| Formula | System | Functional | Remark | Result |
|---|---|---|---|---|
| a-InGaZnO4 at a low density of 4.75 g/cm³ | O atom (of those within 4 Å) whose 1s level changes most at an O vacancy (charge 0) | LAK with a full core hole on r2SCAN geometries | such values missed their lab check; a learned potential made the glass; some sites aren't minima in HSE06; some sites include a lasting rearrangement of the glass | ⟨ΔE_centroid⟩ (O K-edge XAS, same atom with defect minus without, mean over 15 sites) 0.02 eV; shift in the center of gravity of the O K-edge absorption spectrum relative to the same atom in the defect-free structure, lowest value among 15 sites -0.27 eV; highest value over 15 sites of the oxygen K-edge X-ray absorption centroid shift, referenced to the same atom without the defect 0.38 eV; site-to-site variation in the centroid shift of the oxygen K-edge absorption spectrum (1σ, 15 sites) 0.18 eV; average shift in the center of gravity of the O K-edge absorption relative to the same atom without the defect (3 sites with 2 In and 1 Ga nearest neighbors) 0.09 eV; shift of the centroid of the O K-edge absorption (relative to the same atom without the defect, mean over the 4 sites where it's bonded to 1 In, 1 Ga and 1 Zn) -0.09 eV |
| amorphous In-Ga-Zn oxide (In:Ga:Zn = 3:1:2) | O atom (of those within 4 Å) whose 1s level changes most at an O vacancy (charge 0) | r2SCAN with half a core hole | such values missed their lab check; a learned potential made the glass; some sites may ionize in a larger cell; some sites include a lasting rearrangement of the glass | ⟨ΔE_centroid⟩ (O K-edge XAS, same atom with defect minus without, mean over 14 sites) -0.17 eV; shift in the center of gravity of the O K-edge absorption spectrum relative to the same atom in the defect-free structure, lowest value among 14 sites -0.55 eV; highest value over 14 sites of the oxygen K-edge X-ray absorption centroid shift, referenced to the same atom without the defect 0.16 eV; site-to-site variation in the centroid shift of the oxygen K-edge absorption spectrum (1σ, 14 sites) 0.23 eV |